compound, symmetry, case, method, result
ErSeF, #129, -, SevenNet-0 (machine-learned potential), Hill-averaged shear modulus GH 36.23 GPa; polycrystalline Young's modulus (Hill) 95.40 GPa; elastic stiffness c11 137.5 GPa; elastic stiffness c12 72.46 GPa; elastic stiffness c13 60.90 GPa; elastic stiffness c33 120.9 GPa
Au2Cu3, #139, under an applied pressure of 12 GPa, r²SCAN, calculated band gap 0.0 eV